We ran DFT-HSE06 on P on Si's site next to Sc on Si's site in 4H-SiC [P63mc] (in its lowest form at each charge) (remark: not checked against measurements) and found that its ΔEf (q = 0) at a hydrostatic volume change ΔV/V0 = -1.5% is 151 meV, its ΔEf (q = 0) at a hydrostatic volume change ΔV/V0 = +1.5% is -148 meV, its change in defect formation energy at -2% biaxial strain in the (001) plane for charge state 0 is 466 meV, its change in defect formation energy at +2% biaxial strain in the (001) plane for charge state 0 is -493 meV, its change in defect formation energy at -1% strain under uniaxial stress along [100] for charge state 0, most favorable orientation is 78 meV and its change in defect formation energy at +1% strain under uniaxial stress along [100] for charge state 0, most favorable orientation is -123 meV.

We ran DFT-HSE06 on Sn substituting for In next to Cd substituting for In in ZB indium monophosphide (minimum-energy configuration at every charge state) and found that its ΔEf (q = 0) at a hydrostatic volume change ΔV/V0 = -1.5% is -1 meV, its ΔEf (q = 0) at a hydrostatic volume change ΔV/V0 = +1.5% is 0 meV, its formation energy shift for q = 0 under -2% in-plane biaxial strain on (001), energetically preferred orientation is -6 meV, its formation energy shift for q = 0 under +2% in-plane biaxial strain on (001), energetically preferred orientation is -8 meV, its change in defect formation energy at -1% strain under uniaxial stress along [110] for charge state 0, most favorable orientation is -1 meV and its change in defect formation energy at +1% strain under uniaxial stress along [110] for charge state 0, most favorable orientation is -2 meV.

We ran DFT-HSE06 on an O interstitial next to Y substituting for La in hexagonal lanthanum sesquioxide [P-3m1] (minimum-energy configuration at every charge state) (remark: not checked against measurements) and found that its hydrostatic strain-induced shift in formation energy for charge state q = -2 at ΔV/V = -1.5%, with EF at the valence band maximum is 195 meV, its hydrostatic strain-induced shift in formation energy for charge state q = -2 at ΔV/V = +1.5%, with EF at the valence band maximum is -202 meV, its strain-induced shift in formation energy under -2% in-plane biaxial strain on (001), q = -2, EF = E_VBM is 80 meV, its strain-induced shift in formation energy under +2% in-plane biaxial strain on (001), q = -2, EF = E_VBM is -367 meV, its change in defect formation energy at -1% strain under uniaxial stress along [100] for charge state -2, most favorable orientation, Fermi level at the VBM is -74 meV and its change in defect formation energy at +1% strain under uniaxial stress along [100] for charge state -2, most favorable orientation, Fermi level at the VBM is -67 meV.

We ran DFT-HSE06 on Ta substituting for Hf next to Si substituting for Hf in m-hafnium(IV) oxide (minimum-energy configuration at every charge state) (remark: not checked against measurements) and found that its hydrostatic strain-induced shift in formation energy for charge state q = +1 at ΔV/V = -1.5%, with EF at the valence band maximum is -103 meV, its hydrostatic strain-induced shift in formation energy for charge state q = +1 at ΔV/V = +1.5%, with EF at the valence band maximum is 83 meV, its strain-induced shift in formation energy under -2% in-plane biaxial strain on (001), q = +1, EF = E_VBM is -465 meV, its strain-induced shift in formation energy under +2% in-plane biaxial strain on (001), q = +1, EF = E_VBM is 165 meV, its ΔE^f (q = +1, EF = Ev, σ ∥ [100], ε = -1%) is -32 meV and its ΔE^f (q = +1, EF = Ev, σ ∥ [100], ε = +1%) is 24 meV.

We ran DFT-PBEsol on Y substituting for Cu in C16 copper dialuminide (remark: not checked against measurements) and found that its ΔEf at a hydrostatic volume change ΔV/V0 = -1.5% is 273 meV, its ΔEf at a hydrostatic volume change ΔV/V0 = +1.5% is -266 meV, its formation energy shift under +2% in-plane biaxial strain on (001) is -232 meV, its E_form(ε = -1%) − E_form(ε = 0), uniaxial σ ∥ [100], lowest-energy orientation is 26 meV and its E_form(ε = +1%) − E_form(ε = 0), uniaxial σ ∥ [100], lowest-energy orientation is -49 meV.

We ran DFT-HSE06 on Ga substituting for Mg next to Al substituting for Mg in MgO (magnesium monoxide) [Fm-3m] (minimum-energy configuration at every charge state) (remark: the pair may not be bound; not checked against measurements) and found that its hydrostatic strain-induced shift in formation energy for charge state q = +2 at ΔV/V = -1.5%, with EF at the valence band maximum is -38 meV, its hydrostatic strain-induced shift in formation energy for charge state q = +2 at ΔV/V = +1.5%, with EF at the valence band maximum is 38 meV, its E_f(ε) − E_f(0) for charge state q = +2 with EF at the VBM, biaxial strain ε = -2% in the (001) plane, most favorable orientation is 12 meV, its E_f(ε) − E_f(0) for charge state q = +2 with EF at the VBM, biaxial strain ε = +2% in the (001) plane, most favorable orientation is 97 meV, its change in defect formation energy at -1% strain under uniaxial stress along [110] for charge state +2, most favorable orientation, Fermi level at the VBM is 44 meV and its change in defect formation energy at +1% strain under uniaxial stress along [110] for charge state +2, most favorable orientation, Fermi level at the VBM is 99 meV.

We ran DFT-HSE06 on Si substituting for Zr next to La substituting for Zr in monoclinic zirconium(IV) oxide (minimum-energy configuration at every charge state) (remark: not checked against measurements) and found that its hydrostatic strain-induced shift in formation energy for charge state q = -1 at ΔV/V = -1.5%, with EF at the valence band maximum is 224 meV, its hydrostatic strain-induced shift in formation energy for charge state q = -1 at ΔV/V = +1.5%, with EF at the valence band maximum is -215 meV, its strain-induced shift in formation energy under -2% in-plane biaxial strain on (001), q = -1, EF = E_VBM is 290 meV, its strain-induced shift in formation energy under +2% in-plane biaxial strain on (001), q = -1, EF = E_VBM is -374 meV, its ΔE^f (q = -1, EF = Ev, σ ∥ [100], ε = -1%) is 152 meV and its ΔE^f (q = -1, EF = Ev, σ ∥ [100], ε = +1%) is -160 meV.

We ran DFT-HSE06 on C substituting for N next to Be substituting for Al in wurtzite aluminium nitride [P63mc] (minimum-energy configuration at every charge state) (remark: not checked against measurements) and found that its hydrostatic strain-induced shift in formation energy for charge state q = -1 at ΔV/V = -1.5%, with EF at the valence band maximum is 7 meV, its hydrostatic strain-induced shift in formation energy for charge state q = -1 at ΔV/V = +1.5%, with EF at the valence band maximum is -15 meV, its strain-induced shift in formation energy under -2% in-plane biaxial strain on (001), q = -1, EF = E_VBM is 230 meV, its strain-induced shift in formation energy under +2% in-plane biaxial strain on (001), q = -1, EF = E_VBM is -258 meV, its change in defect formation energy at -1% strain under uniaxial stress along [100] for charge state -1, most favorable orientation, Fermi level at the VBM is 46 meV and its change in defect formation energy at +1% strain under uniaxial stress along [100] for charge state -1, most favorable orientation, Fermi level at the VBM is -48 meV.

We ran DFT-HSE06 on P on Te's site in zinc-blende CdTe [F-43m] (in its lowest form at each charge) (remark: not checked against measurements) and found that its hydrostatic strain-induced shift in formation energy for charge state q = -1 at ΔV/V = -1.5%, with EF at the valence band maximum is -89 meV, its hydrostatic strain-induced shift in formation energy for charge state q = -1 at ΔV/V = +1.5%, with EF at the valence band maximum is 84 meV, its strain-induced shift in formation energy under -2% in-plane biaxial strain on (001), q = -1, EF = E_VBM is -137 meV, its strain-induced shift in formation energy under +2% in-plane biaxial strain on (001), q = -1, EF = E_VBM is -11 meV, its ΔE^f (q = -1, EF = Ev, σ ∥ [110], ε = -1%) is -60 meV and its ΔE^f (q = -1, EF = Ev, σ ∥ [110], ε = +1%) is -4 meV.

When Ni on Sn's site in rutile SnO2 [P42/mnm] (in its lowest form at each charge) is calculated with DFT-HSE06 (remark: not checked against measurements), the ΔEf (q = 0) at a hydrostatic volume change ΔV/V0 = -1.5% is -211 meV, the ΔEf (q = 0) at a hydrostatic volume change ΔV/V0 = +1.5% is 197 meV, the change in defect formation energy at -2% biaxial strain in the (001) plane for charge state 0 is -320 meV, the change in defect formation energy at +2% biaxial strain in the (001) plane for charge state 0 is 255 meV, the ΔE^f (q = 0, σ ∥ [100], ε = -1%) is -30 meV and the ΔE^f (q = 0, σ ∥ [100], ε = +1%) is 30 meV.

When B on Si's site next to Ga on Si's site in α-quartz SiO2 [P3221] (in its lowest form at each charge) is calculated with DFT-HSE06 (remark: the supercell may bias an open shell's anisotropy; not checked against measurements), the hydrostatic strain-induced shift in formation energy for charge state q = -1 at ΔV/V = -1.5%, with EF at the valence band maximum is -11 meV, the hydrostatic strain-induced shift in formation energy for charge state q = -1 at ΔV/V = +1.5%, with EF at the valence band maximum is 9 meV, the strain-induced shift in formation energy under -2% in-plane biaxial strain on (001), q = -1, EF = E_VBM is -22 meV, the strain-induced shift in formation energy under +2% in-plane biaxial strain on (001), q = -1, EF = E_VBM is -3 meV, the change in defect formation energy at -1% strain under uniaxial stress along [100] for charge state -1, most favorable orientation, Fermi level at the VBM is -31 meV and the change in defect formation energy at +1% strain under uniaxial stress along [100] for charge state -1, most favorable orientation, Fermi level at the VBM is -37 meV.

We ran DFT-HSE06 on S substituting for O next to Cu substituting for Zn in wurtzite zinc monoxide (minimum-energy configuration at every charge state) (remark: not checked against measurements) and found that its hydrostatic strain-induced shift in formation energy for charge state q = +2 at ΔV/V = -1.5%, with EF at the valence band maximum is 304 meV, its hydrostatic strain-induced shift in formation energy for charge state q = +2 at ΔV/V = +1.5%, with EF at the valence band maximum is -308 meV, its strain-induced shift in formation energy under -2% in-plane biaxial strain on (001), q = +2, EF = E_VBM is 315 meV, its strain-induced shift in formation energy under +2% in-plane biaxial strain on (001), q = +2, EF = E_VBM is -406 meV, its change in defect formation energy at -1% strain under uniaxial stress along [100] for charge state +2, most favorable orientation, Fermi level at the VBM is 22 meV and its change in defect formation energy at +1% strain under uniaxial stress along [100] for charge state +2, most favorable orientation, Fermi level at the VBM is -60 meV.

When Ge substituting for Zn in sphalerite zinc telluride (minimum-energy configuration at every charge state) is calculated with DFT-HSE06 (remark: not checked against measurements), the hydrostatic strain-induced shift in formation energy for charge state q = +1 at ΔV/V = -1.5%, with EF at the valence band maximum is 64 meV, the hydrostatic strain-induced shift in formation energy for charge state q = +1 at ΔV/V = +1.5%, with EF at the valence band maximum is -62 meV, the strain-induced shift in formation energy under -2% in-plane biaxial strain on (001), q = +1, EF = E_VBM is 133 meV, the strain-induced shift in formation energy under +2% in-plane biaxial strain on (001), q = +1, EF = E_VBM is 16 meV, the ΔE^f (q = +1, EF = Ev, σ ∥ [110], ε = -1%) is 66 meV and the ΔE^f (q = +1, EF = Ev, σ ∥ [110], ε = +1%) is 4 meV.

When a Ga interstitial next to B substituting for Ga in alpha-gallium mononitride (minimum-energy configuration at every charge state) is calculated with DFT-HSE06 (remark: not checked against measurements), the ΔEf (q = 0) at a hydrostatic volume change ΔV/V0 = -1.5% is 296 meV, the ΔEf (q = 0) at a hydrostatic volume change ΔV/V0 = +1.5% is -290 meV, the change in defect formation energy at -2% biaxial strain in the (001) plane for charge state 0 is 548 meV, the change in defect formation energy at -1% strain under uniaxial stress along [100] for charge state 0, most favorable orientation is 56 meV and the change in defect formation energy at +1% strain under uniaxial stress along [100] for charge state 0, most favorable orientation is -119 meV.

We ran DFT-HSE06 on Mg substituting for Al next to Ca substituting for Al in α-aluminum(III) oxide (minimum-energy configuration at every charge state) (remark: the pair may not be bound; not checked against measurements) and found that its hydrostatic strain-induced shift in formation energy for charge state q = -2 at ΔV/V = -1.5%, with EF at the valence band maximum is 427 meV, its hydrostatic strain-induced shift in formation energy for charge state q = -2 at ΔV/V = +1.5%, with EF at the valence band maximum is -422 meV, its strain-induced shift in formation energy under -2% in-plane biaxial strain on (001), q = -2, EF = E_VBM is 961 meV, its strain-induced shift in formation energy under +2% in-plane biaxial strain on (001), q = -2, EF = E_VBM is -1381 meV, its change in defect formation energy at -1% strain under uniaxial stress along [100] for charge state -2, most favorable orientation, Fermi level at the VBM is 151 meV and its change in defect formation energy at +1% strain under uniaxial stress along [100] for charge state -2, most favorable orientation, Fermi level at the VBM is -260 meV.

We ran DFT-HSE06 on a substitutional Se dopant next to a substitutional Bi dopant in diamond cubic elemental silicon [Fd-3m] (minimum-energy configuration at every charge state) and found that its ΔEf (q = 0) at a hydrostatic volume change ΔV/V0 = -1.5% is 158 meV, its ΔEf (q = 0) at a hydrostatic volume change ΔV/V0 = +1.5% is -158 meV, its formation energy shift for q = 0 under -2% in-plane biaxial strain on (001), energetically preferred orientation is 186 meV, its formation energy shift for q = 0 under +2% in-plane biaxial strain on (001), energetically preferred orientation is -345 meV, its change in defect formation energy at -1% strain under uniaxial stress along [110] for charge state 0, most favorable orientation is 25 meV and its change in defect formation energy at +1% strain under uniaxial stress along [110] for charge state 0, most favorable orientation is -94 meV.